First-principles data

crystal & symmetry & case & functional & remark & result & expt. \\
\hline
amorphous In-Zn-O with In:Zn = 1:5 & - & O atom (neighbours Zn at 1.99 Å (which has 4 O), Zn at 2.00 Å (3 O), Zn at 2.01 Å (4 O), Zn at 2.15 Å (4 O); 2.68 Å from the defect) at an O vacancy (charge +1; the missing O was bonded to 4 Zn; nearest metals Zn at 1.8 Å, Zn at 2.1 Å, Zn at 2.3 Å, Zn at 2.6 Å and Zn at 3.6 Å) & r²SCAN & not checked against measurements; a learned potential made the glass; it may ionize in a larger cell; this form is never the stable one in HSE06 & A$_{iso}$(¹⁷O) -45.9 MHz; principal value of A(¹⁷O) with the smallest magnitude -38.7 MHz; ¹⁷O hyperfine principal value (intermediate in magnitude) -38.9 MHz; principal value of A(¹⁷O) with the largest magnitude -59.9 MHz & - \\
Si$_{2}$CN$_{4}$ & Aea2 & substitutional F impurity at the N site, Wyckoff 8b site, 1-fold coordinated by C, mean neighbour distance 1.21 Å & DD-RSH-CAM & - & d$_{NN}$(F–C) at q = +2 1.21 Å; displacement of F from the lattice site in charge state +2 0.95 Å; d$_{NN}$(F–Si) at q = 0 1.55 Å; displacement of F from the lattice site in charge state 0 0.35 Å & - \\
4H-SiC(000$\bar{1}$) with single-bilayer steps and hydrogen passivation everywhere but the reaction site & - & reaction Si2H6(g) → SiH3* + SiH3* (dissociative adsorption; SiH3 goes to the C atom and SiH3 to the Si atom) at an atom of a step's edge and a top atom bonded to it (bare Si and bare C), surface cell area 2.62 nm² & rev-vdW-DF2//r2SCAN+rVV10 & not checked against measurements; other bonds change too; the product isn't quite the equation's & product energy referenced to the separated reactants -1.47 eV & - \\
wurtzite ZnO with Li on 8.33% of the cation sites and B on 8.33% of the cation sites & - & stress-free, one quasi-random Zn40Li4B4O48 cell & PBEsol & not checked against measurements & lattice constant a 3.197 Å; lattice constant c 5.107 Å & - \\
amorphous SiO2 with 4.1 OH per nm² & - & O atom (in a molecule with no bond to the surface; bonded to H and P; donating an H bond to O) of intact adsorbed BuPO3H2, coverage 0.69 per nm² & r2SCAN+rVV10 & one small patch, and a learned potential made the glass; the surface is metastable, as it has a lower form & bonded O–H distance 0.98 Å; bonded O–P distance 1.58 Å; H···O distance as donor D in D–H···O 1.78 Å; height h above the top non-H atom of the adsorbate-free slab -0.2 Å & - \\
gas-phase reaction [BH2I]2 → 2 BH2I & - & - & a collision-limit estimate on r2SCAN-D4//PBE0-D3(BJ) & not checked against measurements & upper-bound log10 k(p→∞) at 200 °C, with k in s⁻¹ 5.4; upper-bound log10 k(p→∞) at 300 °C, with k in s⁻¹ 7.6; upper-bound log10 k(p→∞) at 400 °C, with k in s⁻¹ 9.2 & - \\
Ge(100)-(2×1) with one OH and one H per dimer, all OH on the same side of the dimer row & - & reaction O-H* + SiH3(NiPr2) → O-SiH3* + HNiPr2 (first ligand exchange), surface cell area 1.28 nm² & HSE06-D3(BJ)//r2SCAN+rVV10 & not checked against measurements; the by-product is still bonded & energy of the adsorbed products relative to the separated reactants, before desorption -0.62 eV & - \\
4-layer stack of H-MoTe2 in AbA CaC AbA BcB stacking & - & bottom-up stacking notation, uppercase anions & optB86b-vdW & not checked against measurements & valence band maximum with respect to the top-surface vacuum level -5.028 eV; E$_{C}$ − E$_{vac}$,top -4.170 eV & - \\
interstitial N at the coincidence interface of C54 TiSi2(001) with two sheets of graphene & - & one solute atom per 0.59 nm², matched at 1:4 surface cells, rotated by 0.1°, graphene strained by -2.8% and -3.4%, with a the shortest axis and c the longest & RPBE+D4 & the same calculation in r2SCAN missed its lab check; an idealized interface, with no sites tried inside the graphene & Rice-Wang strengthening potency per solute atom for solute remaining on graphene after fracture (negative for an embrittler) 5.41 eV & - \\
2H-AlN & - & Si-vacancy pair (Si$_\text{Al}$–V$_\text{Al}$), charge -2, atom: Si with 4 N at 1.68 to 1.81 Å, part of the defect & r2SCAN ΔSCF & such values missed their lab check; the frozen core may make Si's shifts 10 to 20% too large & Si 2p XPS chemical shift vs. Si on the Al site (q = +1) -1.77 eV; initial-state contribution to the Si 2p core-level shift relative to substitutional Si on the Al site in charge state +1 -1.78 eV; final-state component of the Si 2p CLS (vs. Si_Al with q = +1) 0.01 eV & - \\
hydroxylated monoclinic HfO$_{2}$ ($\bar{1}$11) facet with 2.3 terminal OH and 2.3 μ-OH groups per nm² & - & C atom (in C2H3O2; bonded to 2 O and C) of reacted acetic acid (split into C2H3O2 (on Hf) and H (on O)), adsorption density 0.76 nm⁻² & HSE06 ΔSCF on r2SCAN+rVV10 geometries & not checked against measurements; other products may be lower; less sure, as electrons probably drifted into a level that the hole pulls down & ΔBE(C 1s) vs. C bonded to 2 O and C in AcOH(g) -1.21 eV & - \\
As in place of one Ti atom 1.3 Å below the Al-terminated Al3Ti(110) surface & - & As relaxes off the site & rev-vdW-DF2 & - & z(As) − z(top atoms of clean surface) 0.31 Å; off-centre displacement of the arsenic atom 1.56 Å; distance from the arsenic atom to its nearest aluminum neighbor 2.72 Å; atoms-in-molecules (AIM) charge of arsenic -1.20 e; maximum relaxation distance of any host atom 0.24 Å & - \\
Cl-terminated Si(001)-(2×1) under −3.0% biaxial strain & - & reaction GeH4(g) + Cl* → H* + GeH3Cl(g) (exchange with a surface group; the two bonds swap partners) at a surface Si atom, surface cell area 2.22 nm² & RPBE//r2SCAN+rVV10 & not checked against measurements; includes a rearrangement after desorption & maximum uphill energy along the full pathway through desorption, from any state to any later one 2.32 eV & - \\
initially bare wurtzite ZnO(10-10), after adsorbing 4.5 H per nm² & - & 1.34 nm² cell & r2SCAN+rVV10 & - & q_O from Bader analysis before modification, averaged over surface O that will bond to 1 added H -1.24 e; mean Bader charge of surface O bonded to 1 added H, after modification -1.26 e; ⟨d(O–Zn)⟩ of the intact back bonds before modification for surface O bonded to 1 of the added H atoms 1.885 Å; average length of the unbroken O–Zn back bonds after surface modification, for surface O atoms with 1 added H attached 2.042 Å & - \\
PtSi & Pnma & (101) surface, outer planes as cut: Pt/Pt/Pt2/Si at depths of 0.0/0.1/1.6/1.8 Å, axes: 5.7 × 3.6 × 6.0 Å & r2SCAN+rVV10//rev-vdW-DF2 & not checked against measurements & E$_{vac}$ − E$_{F}$ 4.59 eV & PtSi (Pnma): work function 5.4 eV (300 K) \\
TiAl & P4/mmm & C trapped at a vacancy of Al, C next to 4 Ti and 1 Al, including the vacancy's formation, C taken from CH4 with release of H2, removed Al referred to the pure element & r²SCAN & not checked against measurements; run without spin, though r2SCAN would give the crystal moments & heat of solution without zero-point correction 3.43 eV; heat of solution with zero-point correction 2.87 eV & - \\
amorphous InGaZnO4 of low density (5.53 g/cm³) & - & Ga atom (bonded to 4 O; 3.06 Å from the defect) at interstitial H (charge -1; as H on metal; nearest metals Ga at 1.6 Å, Zn at 1.7 Å, Ga at 3.1 Å, Ga at 3.1 Å and Ga at 3.1 Å) & LAK on r2SCAN geometries & such values missed their lab check; a learned potential made the glass; usually not the lowest form at this charge & ⁷¹Ga C_Q 16.1 MHz & - \\
clean Co(0001) & - & C atom (in C5H5Mg; bonded to H, 2 C and Mg; one of 5 alike) of reacted MgCp2 (split into C5H5Mg (on Co) and C5H5 (on Co)), adsorption density 1.19 nm⁻² & r2SCAN+rVV10 & other products may be lower & bonded C–H distance 1.08 Å; d(C–C) 1.42 Å; bonded C–Mg distance 2.34 Å; height h above the top non-H atom of the adsorbate-free slab 4.3 Å & - \\
NH$_{2}$⁻ + Cu(NH$_{2}$) fragmentation channel in DEA to gaseous Cu(NH$_{2}$)$_{2}$ & - & - & CCSD(T)//ωB97X-D3(BJ) & not checked against measurements & thermochemical threshold E$_{th}$(0 K) 1.92 eV & - \\
amorphous silicon oxycarbide with 9% C and no H (modelled as Si42C10O64) & - & reaction Si-O + HCl → Si-Cl + H-O of one molecule with one Si-O bond, at one 1.66 Å bond picked as typical, with the attacked Si bonded to 3 O and 1 C, and the leaving O to 2 Si at an angle of 129° to the bond & transition-state theory on r2SCAN+rVV10 & not checked against measurements; the glass is a bond-switching model; no tunnelling or back reaction & base-10 logarithm of the ZPE-inclusive rate prefactor in s⁻¹ at 25 °C 11.0; log10 of the reaction rate constant k in s⁻¹ at 400 °C, starting from the molecular precursor state beside the bond -5.3; base-10 logarithm of the per-bond reaction rate in s⁻¹ under equilibrium with the gas phase (p = 1 bar, T = 400 °C) -8.9; base-10 logarithm of the ZPE-inclusive rate prefactor in s⁻¹ at 400 °C 11.2; log10 of the reaction rate constant k in s⁻¹ at 900 °C, starting from the molecular precursor state beside the bond 1.7; base-10 logarithm of the per-bond reaction rate in s⁻¹ under equilibrium with the gas phase (p = 1 bar, T = 900 °C) -3.0 & - \\
NbBr$_{5}$ + BH$_{3}$ → NbHBr$_{4}$ + BH$_{2}$Br (gas-phase ligand exchange) & - & - & collision-limit rate theory on PW6B95-D3(BJ)//ωB97X-D3(BJ) & not checked against measurements; no saddle was found, and the real rate may be far lower & decadic logarithm of an upper limit on the reaction rate constant in cm³ per molecule per second at 100 °C in the high-pressure limit -9.8; decadic logarithm of an upper limit on the reaction rate constant in cm³ per molecule per second at 200 °C in the high-pressure limit -9.6; decadic logarithm of an upper limit on the reaction rate constant in cm³ per molecule per second at 300 °C in the high-pressure limit -9.4; decadic logarithm of an upper limit on the reaction rate constant in cm³ per molecule per second at 400 °C in the high-pressure limit -9.3 & - \\
gaseous GeF2(NH2)2 & - & name: diaminodifluorogermane & ωB97X-D3(BJ) & - & charge on the Ge atom from Hirshfeld population analysis (HPA) 0.62 e; partial charge per F atom (Hirshfeld) -0.25 e; Hirshfeld partial charge of each amido group -0.06 e & - \\
alpha-Al$_{2}$O$_{3}$ & R$\bar{3}$c & substitutional Ru impurity at the Al site, N↑ − N↓ equivalent to 1 μB at q = -2 and 2 μB at q = -3, higher-lying local minimum at q = -2 & HSE06 & one charge is never the lowest (negative U) & generalised configuration coordinate offset ΔQ between the -2 and -3 charge states 4.02 amu^½ Å; maximum ionic displacement between the -2 and -3 charge states 0.33 Å & - \\
gas-phase reaction GeH3(SH) → GeH2 + H2S & - & - & r2SCAN-D4//PBE0-D3(BJ) & not checked against measurements; the saddle lies below the separated products & ΔH‡ (298 K), one step 183.8 kJ/mol & - \\